First-principles data

Within r2SCAN+U+rVV10, Cl₆CoCsMn [C2, #5] is found to have a conduction-band effective mass 6° off the bc-plane normal of 4.6 mₑ, an electron effective mass at 6° from the c axis of 22 mₑ and a m_e*[010] of 38 mₑ. RhTe [P2₁/c, #14] was studied in r2SCAN, where its DOS at the Fermi level equals 0.47 per eV per atom. CsLiRhF6 [P312] was studied in HSE06, where its computed band gap equals 2.35 eV. Within r2SCAN+U+rVV10, ClI₂MnRb [P4/mmm, #123] is found to have a magnetization M of 0.00 μB per atom. Within r2SCAN, Al₂InPt₈ [C2/m, #12] is found to have an average QTAIM atomic volume of Pt of 18.3 Å^3, an average QTAIM atomic volume of In of 13.5 Å^3 and an average QTAIM atomic volume of Al of 4.6 Å^3. Within r2SCAN+rVV10, C10H17N3O5S [P21] is found to have an average QTAIM atomic volume of C of 8.7 Å^3, an average QTAIM atomic volume of H of 4.1 Å^3, an average QTAIM atomic volume of O of 16.9 Å^3, an average QTAIM atomic volume of N of 12.3 Å^3 and an average QTAIM atomic volume of S of 30.7 Å^3. Cs₂Se₆Y₂Zr [C2/m, #12] was studied in r2SCAN+rVV10 shifted to the HSE06 gap, where its computed optical absorption onset relative to E_g equals 0.64 eV, its photon energy at which the direct absorption coefficient reaches 10 μm⁻¹ equals 2.97 eV, its α_dir(589 nm) equals 0.00 per μm and its photovoltaic efficiency limit of a 0.5 μm film from direct optical transitions equals 5.0 %. Within r2SCAN, Ti10Sn6Si [P-31m] is found to have a bulk modulus B of 117 GPa. Within r2SCAN, CoCuPt₂ [Pmmm, #47] is found to have a magnitude of m_s(Co) with SOC of 2.23 μB, a magnitude of m_s(Pt) with SOC of 0.25 μB and a net spin magnetic moment including spin–orbit interaction of 2.66 μB per formula unit. Within r2SCAN+rVV10, La2YAs2 [P4/mbm] is found to have a DOS at the Fermi level of 0.76 per eV per atom. Within r2SCAN, B₁₂Ba₈Ga₁₀O₄₁ [P1̄, #2] is found to have a 5p orbital population per Ba atom (occupied states) of 5.9, a band center ε_5p − E_VBM of occupied Ba states of -10.22 eV, a 4s orbital population per Ga atom (occupied states) of 0.5, a band center ε_4s − E_VBM of occupied Ga states of -6.34 eV, a 4p orbital population per Ga atom (occupied states) of 0.8 and a band center ε_4p − E_VBM of occupied Ga states of -3.97 eV. Within r2SCAN, Ni₅RhZn₆ [Cmmm, #65] is found to have a nearest-neighbour bond length d(Ni–Zn) of 2.45 angstrom and a nearest-neighbour bond length d(Rh–Zn) of 2.52 angstrom. Within HSE06, AlS₆Ta₃ [P6₃/mcm, #193] is found to have a computed band gap of 0.12 eV. Hf₂N [P4₂/mnm, #136] was studied in r2SCAN, where its 5d orbital population per Hf atom (occupied states) equals 2.8, its centre of gravity of the occupied Hf 5d states with respect to the Fermi energy equals -2.41 eV, its 2p orbital population per N atom (occupied states) equals 4.1 and its centre of gravity of the occupied N 2p states with respect to the Fermi energy equals -5.35 eV. Within HSE06, FeNpO₆Ti [P4₂nm, #102] is found to have a computed minimum direct band gap of 1.80 eV. Ni₈Sc₃Y [P3m1, #156] was studied in r2SCAN, where its nearest-neighbour spacing d(Ni–Ni) equals 2.41 angstrom, its nearest-neighbour bond length d(Sc–Ni) equals 2.78 angstrom and its nearest-neighbour bond length d(Y–Ni) equals 2.88 angstrom. ZnAlSbTe [R3m] was studied in r2SCAN+rVV10 shifted to the HSE06 gap, where its long-wavelength limit of the optical refractive index n_∞ equals 2.93, its electronic dielectric constant equals 8.58, its 589 nm refractive index equals 3.31, its optical birefringence (λ → ∞) equals 0.028, its Δn at 589 nm equals 0.064 and its photon energy at which the direct absorption coefficient reaches 1 μm⁻¹ equals 2.36 eV. Within r2SCAN, W2Ga5 [P4/mbm] is found to have a DOS at the Fermi level of 0.40 per eV per atom. Within r2SCAN, In₂NiSc₆ [P6̄2m, #189] is found to have a bulk modulus B of 73 GPa. F₆HgSr [R3̄m, #166] was studied in r2SCAN, where its formation energy equals -2.20 eV per atom. Within r2SCAN, Al₃Ca₃Ga [C2/m, #12] is found to have a cell volume per atom of 25.4 Å³/atom. Within r2SCAN, Sc4SnCBi [Cmcm] is found to have a real permittivity ε′ at 633 nm of 9.4 and an imaginary dielectric function ε_2(633 nm) of 17. C6H9BrN2O6P2 [P-1] was studied in r2SCAN+rVV10, where its formation energy equals -0.76 eV per atom. Au4Ga3Sn3 [P3m1] was studied in r2SCAN, where its absorption cross section per unit volume of a small sphere in water from 400 to 700 nm equals 8.9 μm²/μm³ and its absorption cross section per unit volume of a small sphere in water from 700 to 1350 nm equals 2.7 μm²/μm³. Within r2SCAN, Mg2HfTiRh4 [P4/mmm] is found to have a 5d orbital population per Hf atom (occupied states) of 3.0, a centre of gravity of the occupied Hf 5d states with respect to the Fermi energy of -3.23 eV, a 3d orbital population per Ti atom (occupied states) of 2.7, a centre of gravity of the occupied Ti 3d states with respect to the Fermi energy of -2.71 eV, a 4d orbital population per Rh atom (occupied states) of 8.5 and a centre of gravity of the occupied Rh 4d states with respect to the Fermi energy of -3.06 eV. Ru-99 Moessbauer spectrometry of Ba₃O₇RuZr [I4mm, #107] was studied in r2SCAN, where its δ(Ru) relative to metallic Ru equals -0.41 mm/s, its Ru quadrupole coupling constant equals 0.66 mm/s, its Ru-site V_zz equals 8.50 ×10²¹ V/m² and its EFG asymmetry parameter η at the Ru site equals 0.17. In the lab, AgBiBr6Cs2 (Fm-3m) shows a Young's modulus of 22.6 GPa and a bulk modulus of 27.3 GPa. Within r2SCAN+rVV10, AgBiBr₆Cs₂ double perovskite is found to have a shear modulus G of 11.0 GPa, a modulus of elasticity of 29.1 GPa, a Poisson's coefficient ν of 0.33, a D_calc of 4.97 g/cm^3, a hydrostatic bulk modulus of 27.8 GPa and a universal elastic anisotropy (A_U) of 0.48. LiO₈Ta₄ [Cm, #8] was studied in r2SCAN, where its 5d orbital population per Ta atom (occupied states) equals 2.8, its centre of gravity of the occupied Ta 5d states with respect to the Fermi energy equals -5.84 eV, its 2p orbital population per O atom (occupied states) equals 4.9 and its centre of gravity of the occupied O 2p states with respect to the Fermi energy equals -6.20 eV. Within r2SCAN, K2PdS2 [Immm] is found to have a shear modulus G of 20.0 GPa, a modulus of elasticity of 51.1 GPa, a Poisson's coefficient ν of 0.28, a D_calc of 3.42 g/cm^3, a hydrostatic bulk modulus of 36.4 GPa and a universal elastic anisotropy (A_U) of 1.2. Nb₂NiO₆ [P1, #1] was studied in r2SCAN+U shifted to the HSE06 gap, where its photon energy at which the direct absorption coefficient reaches 1 μm⁻¹ equals 3.74 eV, its computed optical absorption onset relative to E_g equals 0.52 eV, its photon energy at which the direct absorption coefficient reaches 10 μm⁻¹ equals 4.13 eV, its α_dir(589 nm) equals 0.00 per μm and its photovoltaic efficiency limit of a 0.5 μm film from direct optical transitions equals 0.5 %. CaRuSr [C2/m, #12] was studied in r2SCAN+rVV10, where its bulk modulus B equals 27 GPa. Au₅Zn₇ [C2/m, #12] was studied in r2SCAN, where its bare plasma frequency ω_pl equals 6.65 eV, its v_F,rms equals 10.4 ×10⁵ m/s, its resistivity–mean free path product (ρλ) equals 12.3 ×10⁻¹⁶ Ω m², its lowest Drude plasma frequency equals 5.06 eV, its Drude plasma energy (maximum over directions) equals 7.90 eV and its resistivity scaling figure of merit ρλ for the best axis equals 8.93 ×10⁻¹⁶ Ω m².